- PtY$_{2}$SrO$_{6}$ (space group P2$_{1}$/c): DFT-r2SCAN strontium electric field gradient (V$_{zz}$) -15.1 ×10²¹ V/m², η$_{Q}$(Sr) 0.52, Sr NQCC (absolute value) 111 MHz, position of the highest-frequency peak in the strontium NQR spectrum 18.1 MHz, yttrium electric field gradient (V$_{zz}$) -9.96 ×10²¹ V/m², η$_{Q}$(Y) 0.78
- Ni$_{5}$Fe$_{4}$ (space group I4/mmm): DFT-r2SCAN iron electric field gradient (V$_{zz}$) -0.56 ×10²¹ V/m², η$_{Q}$(Fe) 0.07
- ZrNb3Rh6 (space group P21/m): DFT-r2SCAN zirconium electric field gradient (V$_{zz}$) -2.26 ×10²¹ V/m², η$_{Q}$(Zr) 0.20, Zr NQCC (absolute value) 9.62 MHz, position of the highest-frequency peak in the zirconium NQR spectrum 2.86 MHz
- C$_{10}$H$_{10}$Cl$_{4}$I$_{2}$N$_{2}$O$_{2}$U (space group C2/m): r2SCAN+rVV10 oxygen electric field gradient (V$_{zz}$) -0.26 ×10²¹ V/m², η$_{Q}$(O) 0.14, O NQCC (absolute value) 0.161 MHz, position of the highest-frequency peak in the oxygen NQR spectrum 0.048 MHz, iodine electric field gradient (V$_{zz}$) 120 ×10²¹ V/m², η$_{Q}$(I) 0.17
- RhCoY$_{2}$ (space group P4/mmm): DFT-r2SCAN rhodium electric field gradient (V$_{zz}$) 1.91 ×10²¹ V/m², η$_{Q}$(Rh) 0.00
- ordered RbBa$_{0.5}$Sr$_{0.5}$Br$_{3}$ (space group P2$_{1}$/c): r2SCAN+rVV10 rubidium electric field gradient (V$_{zz}$) -2.12 ×10²¹ V/m², η$_{Q}$(Rb) 0.69, Rb NQCC (absolute value) 6.83 MHz, position of the highest-frequency peak in the rubidium NQR spectrum 3.67 MHz, barium electric field gradient (V$_{zz}$) -1.43 ×10²¹ V/m², η$_{Q}$(Ba) 0.86
- MgRh2In (space group P4/mmm): DFT-r2SCAN indium electric field gradient (V$_{zz}$) 3.87 ×10²¹ V/m², η$_{Q}$(In) 0.00, In NQCC (absolute value) 72.3 MHz, position of the highest-frequency peak in the indium NQR spectrum 12.0 MHz
- Hg$_{2}$Cs$_{2}$GeI$_{4}$ (space group I4/mmm): r2SCAN+rVV10 cesium electric field gradient (V$_{zz}$) 2.97 ×10²¹ V/m², η$_{Q}$(Cs) 0.00, Cs NQCC (absolute value) 0.246 MHz, position of the highest-frequency peak in the cesium NQR spectrum 0.053 MHz, germanium electric field gradient (V$_{zz}$) -4.34 ×10²¹ V/m², η$_{Q}$(Ge) 0.00
- CuIrNiBa (space group R3m): DFT-r2SCAN barium electric field gradient (V$_{zz}$) -18.5 ×10²¹ V/m², η$_{Q}$(Ba) 0.00, Ba NQCC (absolute value) 106 MHz, position of the highest-frequency peak in the barium NQR spectrum 52.8 MHz, nickel electric field gradient (V$_{zz}$) -7.67 ×10²¹ V/m², η$_{Q}$(Ni) 0.00
- TaCrMn (space group Imma): DFT-r2SCAN tantalum electric field gradient (V$_{zz}$) -3.27 ×10²¹ V/m², η$_{Q}$(Ta) 0.10, Ta NQCC (absolute value) 251 MHz, position of the highest-frequency peak in the tantalum NQR spectrum 53.7 MHz, chromium electric field gradient (V$_{zz}$) -1.28 ×10²¹ V/m², η$_{Q}$(Cr) 0.64
- SnGa$_{8}$In$_{3}$ (space group R3m): DFT-r2SCAN tin electric field gradient (V$_{zz}$) 1.15 ×10²¹ V/m², η$_{Q}$(Sn) 0.00
- NiTlNaF$_{6}$ (space group P-31c): r2SCAN+U nickel electric field gradient (V$_{zz}$) 0.064 ×10²¹ V/m², η$_{Q}$(Ni) 0.00, Ni NQCC (absolute value) 0.250 MHz, position of the highest-frequency peak in the nickel NQR spectrum 0.125 MHz, fluorine electric field gradient (V$_{zz}$) -8.70 ×10²¹ V/m², η$_{Q}$(F) 0.82
- MnZn$_{3}$Se$_{4}$ (space group P-43m): DFT-r2SCAN zinc electric field gradient (V$_{zz}$) -1.26 ×10²¹ V/m², η$_{Q}$(Zn) 0.01, Zn NQCC (absolute value) 3.72 MHz, position of the highest-frequency peak in the zinc NQR spectrum 1.12 MHz, manganese electric field gradient (V$_{zz}$) 0.017 ×10²¹ V/m², η$_{Q}$(Mn) 0.00
- Au$_{4}$Pt$_{2}$Ca (space group I4/mmm): DFT-r2SCAN calcium electric field gradient (V$_{zz}$) 1.61 ×10²¹ V/m², η$_{Q}$(Ca) 0.00, Ca NQCC (absolute value) 1.59 MHz, position of the highest-frequency peak in the calcium NQR spectrum 0.340 MHz
- ordered YIn$_{0.5}$Al$_{0.5}$ (space group P4/mmm): DFT-r2SCAN yttrium electric field gradient (V$_{zz}$) 0.12 ×10²¹ V/m², η$_{Q}$(Y) 0.00, indium electric field gradient (V$_{zz}$) -0.37 ×10²¹ V/m², η$_{Q}$(In) 0.00, In NQCC (absolute value) 6.87 MHz, position of the highest-frequency peak in the indium NQR spectrum 1.14 MHz
- RbIn3Br4 (space group Cmmm): r2SCAN+rVV10 rubidium electric field gradient (V$_{zz}$) 0.36 ×10²¹ V/m², η$_{Q}$(Rb) 0.75, Rb NQCC (absolute value) 1.15 MHz, position of the highest-frequency peak in the rubidium NQR spectrum 0.628 MHz